Calculated properties

Calculations on tantalum niobium carbide (Ta3Nb4C7) (space group R-3m) with GGA-PBEsol yield a bulk modulus of 330 GPa.